Calculated properties

According to B3LYP-D3(BJ), HF with O=C(O)CCl at 170 °C and 20000 Pa (remark: the pressure is the additive's, beside 1,000 Pa of HF) has a helper's saddle energy on oxide of 0.21 eV.
At the B3LYP-D3(BJ) level, HF with TFA additive at 160 °C, 3000 Pa (remark: the pressure is the additive's, beside 1,000 Pa of HF) shows a helper's saddle energy on oxide of 0.26 eV.
At the B3LYP-D3(BJ) level, HF with CC(F)(F)C(=O)O at 180 °C and 10000 Pa (remark: the pressure is the additive's, beside 1,000 Pa of HF) shows a helper's saddle energy on oxide of 0.24 eV.